Calculated properties

When P replacing N adjacent to Mn replacing Ga in wurtzite GaN (charge +2, spin 1, about C3v symmetry, nucleus: Mn with 3 N at 1.80 Å and 1 P at 2.16 Å, part of the defect and with the most spin) is calculated with HSE (remark: transition-metal guests' couplings missed their lab check; the orbital term is left out, and may be large), the principal value of A(⁵⁵Mn) with the smallest absolute value is 30.6 MHz, the intermediate-magnitude principal value of the ⁵⁵Mn hyperfine tensor is -93.7 MHz, the ⁵⁵Mn hyperfine matrix eigenvalue with the largest absolute value is -93.7 MHz and the contact hyperfine coupling of manganese-55 arising from core spin polarization is -290 MHz.